{"formula": "BaGeP2", "sg": "P41212, No. 92", "xc": "HSE06 hybrid DFT", "calculated direct gap Eg^dir [eV]": 1.55}
{"formula": "Ga4SeS3", "sg": "P-3m1, No. 164", "xc": "HSE06 hybrid DFT", "calculated direct gap Eg^dir [eV]": 2.80, "calculated Eg^SOC [eV]": 2.77, "ρ_calc [g/cm^3]": 3.64, "signed distance to the hull of all other phases (positive above) [meV/atom]": 9}
{"formula": "MgCd4Se5", "sg": "I-4, No. 82", "xc": "HSE06 hybrid DFT", "calculated direct gap Eg^dir [eV]": 1.94, "calculated Eg^SOC [eV]": 1.80}
{"formula": "CaTiO3", "sg": "R3c, No. 161", "xc": "HSE06 hybrid DFT", "calculated direct gap Eg^dir [eV]": 4.48, "observed": "CaTiO3 (orthorhombic perovskite, Pnma): smallest direct gap = 3.5 eV (Gamma-Gamma, approximate)"}
{"formula": "TlAgF2", "sg": "Pnma, No. 62", "xc": "HSE06 hybrid DFT", "calculated direct gap Eg^dir [eV]": 3.20}
{"formula": "Tb6IrI10", "sg": "P-1, No. 2", "xc": "HSE06 hybrid DFT", "remark": "4f levels left out", "calculated direct gap Eg^dir [eV]": 0.54}
{"formula": "Cs9AsTe3", "sg": "P2/m, No. 10", "xc": "HSE06 hybrid DFT", "calculated direct gap Eg^dir [eV]": 0.81, "calculated Eg^SOC [eV]": 0.80}
{"formula": "Tm2TeO6", "sg": "P321, No. 150", "xc": "r2SCAN meta-GGA", "remark": "4f levels left out", "calculated direct gap Eg^dir [eV]": 4.19}